r2SCAN predicts that trigonal MoAlSi(11-21) (P3212, #153) has an E_surf of 2.12 J/m^2.
G0W0 from r²SCAN gives orthorhombic Y3HfN4 (Cmmm, #65) a hot-electron lifetime at 2 eV (G0W0) of 6.8 fs, an inelastic mean free path of electrons at 2 eV from one-shot GW of 5.3 nm and an inelastic mean free path of electrons at 5 eV from one-shot GW of 1.3 nm.